| compound | symmetry | method | remark | softest optical mode frequency at q = 0 (negative if unstable) [cm^-1] |
|---|---|---|---|---|
| HfVO₄ | P2/c, #13 | MACE-MPA-0 (machine-learned potential) | - | 70.99 |
| LuBiO4 | P2/c | SevenNet-l3i5 (machine-learned potential) | doubtful | 54.74 |
| Au₉Sn | C2/m, #12 | PBEsol | - | 35.77 |
| Mn₂Fe₂Co | R3m, #160 | MEAM (force field) | - | 62.29 |
| Rh8Pd | I4/mmm | PBEsol | - | 146.7 |
| CaPtAl2 | R3m | PET-MAD-S 1.6 (machine-learned potential) | - | 127.1 |
| CaPtGe | P21/c | PBEsol | - | 51.00 |
| Ta4Pt5Zn | P4/mmm | PET-OMat-S (machine-learned potential) | - | 38.31 |
| ordered RhAs₀.₅Sb₀.₅ | P2₁/c, #14 | PET-OMat-S (machine-learned potential) | - | 60.82 |
| ordered BeSe₀.₅Te₀.₅ | I4̄2d, #122 | SevenNet-l3i5 (machine-learned potential) | - | 102.0 |
| Pd3AuSn | C2/c | PBEsol | - | 40.04 |
| Cs5AuAs2 | R-3m | PBEsol | - | 29.59 |